Simulation summary

Sc2Au3Ga5 (Ibam) by r²SCAN => bulk modulus K 107 GPa
Sr3Li4Ge2N6 (C2/m) by r²SCANh (remark: without LO-TO splitting) => ω_max(Γ) 764 cm^-1
P4ON6 (Pnnm) by an optimally tuned hybrid => theoretical bandgap 7.26 eV
intermetallic Cs12K3Au4 (Im-3m) by revTPSS => average volume per atom 80.9 A^3/atom
barium aluminum antimonide Ba3AlSb3 (Cmce) by HSE06 => theoretical bandgap 0.98 eV
ordered AgGa0.5Al0.5SeS (C2) by HSE06 => average volume per atom 23.2 A^3/atom
ilmenite BiNaO3 by r²SCAN => r2SCAN electronic dielectric constant 4.01
intermetallic Nd3Lu (Pm-3m) by r²SCAN => volumetric mass density 7.48 g/cc, formation energy with respect to competing phases 29 meV/atom, density of states at the Fermi level 1.28 per eV per atom
MgAg2GeO4 (I-4) by r²SCAN => theoretical lowest direct bandgap 1.00 eV
nickel zinc silicide Ni5Zn2Si (I4/mmm) by r²SCAN => hyperbolic bandwidth 0.00 eV, C*ab 10, lightness in CIE L*a*b* colour space 81, colour coordinate a* 0.00, b* 10, lowest plasma energy ħω_p over all polarisations 4.23 eV
actinium palladium silicide AcPd2Si2 (C2/c) by r²SCAN => average volume per atom 20.0 A^3/atom
magnesium zinc sulfide Mg2ZnS3 (Cmc2_1), (110) facet by r²SCAN => specific surface energy 0.56 J m⁻²
Y4Ni3Zn (Pmm2) by r²SCAN => proportion of the positive part of the thermal expansion coefficient α at room temperature cancelled by phonons with Grüneisen parameter γ < 0, from the r2SCAN functional 0.00 %, r2SCAN full-QHA average linear CTE at room temperature 12.8 ×10⁻⁶ K⁻¹
strontium tin nitride Sr9Sn3N2 (P-3m1) by r²SCAN => shear modulus of elasticity 24 GPa, modulus of elasticity 59 GPa
hafnium telluride Hf2Te3 (R-3) by r²SCAN+rVV10, from the Fermi surface => ⟨ωp⟩ 2.70 eV
D0a Cu3Ti, (102) facet by r²SCAN => specific surface energy 2.09 J m⁻²
copper beryllium gallium sulfide CuBe2GaS4 (I-4), (103) facet by r²SCAN => specific surface energy 0.76 J m⁻²
yttrium iridium boride Y2Ir9B6 (P6/mmm) by Eliashberg theory (on r²SCAN's linear response, with PBEsol's spin-orbit correction) => electronic heat capacity coefficient calculated with r2SCAN, after any correction for spin-orbit interaction 8.56 mJ/(mol K²), r2SCAN superconducting critical temperature from the anisotropic Eliashberg equations with any spin–orbit coupling (SOC) correction applied 0.0 K, total EPC strength 0.25, isotropic Eliashberg Tc 0.0 K, r2SCAN λ⟨ω²⟩ with spin-orbit correction where applied 319 meV², r2SCAN logarithmically averaged phonon energy ħω_log, with the spin-orbit coupling correction if any 18.8 meV
LiBa3Ti5Ta3O21 (Cmc21) by LDA => magnetic moment per atom 0.00 μB per atom
zinc indium telluride Zn5In2Te8 (C2), (101) facet by r²SCAN+rVV10 => specific surface energy 0.46 J m⁻²
yttrium indium selenide Y2InSe (Cmcm) by PBEsol => square-wire resistivity ρ (w = 8 nm, T = 300 K) 45.9 μΩ·cm
L21 InCu2Er, (111) facet by r²SCAN => specific surface energy 1.42 J m⁻²
AlSiTe3 (P-31m) by vdW-DF-cx => volumetric mass density 5.10 g/cc, formation energy with respect to competing phases -46 meV/atom
praseodymium scandium germanide PrScGe (I4/mmm) by r²SCAN => volumetric mass density 5.66 g/cc, formation energy with respect to competing phases -45 meV/atom, density of states at the Fermi level 0.49 per eV per atom
Bi4O4Se3 (Amm2), (013) facet by r²SCAN+rVV10 => specific surface energy 0.66 J m⁻²
gold sulfide AuS (C2/m) by HSE06 with spin-orbit coupling => E_inv (HSE06, negative for inverted bands) 1.78 eV, bandgap calculated using HSE06 with SOC 0.55 eV, HSE06 topological band gap 0.00 eV
Zr6CuBi2 (P-62m), (10-10) surface by r²SCAN => work function φ 3.79 eV
MgIr6Al5 (Immm) by r²SCAN, from the optical spectrum => free-carrier plasma energy 5.33 eV
hafnium tantalum aluminum carbide HfTaAlC (P6_3mc), (20-21) facet by r²SCAN => specific surface energy 2.24 J m⁻²
Hf4C3O (Cmmm) by r²SCAN => volumetric mass density 12.92 g/cc, formation energy with respect to competing phases 27 meV/atom, energy of cohesion 7.93 eV per atom, density of states at the Fermi level 0.20 per eV per atom
LaRhS3 (Pnma) by r²SCAN+rVV10 => κph,a (300 K, r2SCAN BTE) 4.39 W/(m·K), phonon thermal conductivity along b at room temperature from r²SCAN Boltzmann transport calculations 12.42 W/(m·K), lattice thermal conductivity along the c axis at room temperature (BTE, r2SCAN) 3.40 W/(m·K), mean free path above which phonons carry half of the heat at room temperature (Boltzmann transport, r²SCAN) 30.3 nm, direction-averaged phonon thermal conductivity of the isotopically pure crystal at room temperature from the Boltzmann transport equation with r2SCAN 6.79 W/(m·K), 4-phonon to total scattering rate ratio for heat-carrying modes (phonon BTE, r2SCAN, 300 K) 6.1 %
lanthanum bismuth telluride La4BiTe7 (P-4m2) by Meep, on r²SCAN+rVV10 => WGP extinction ratio at 365 nm 27.7 dB, transmission of the wire grid at 365 nm 66 %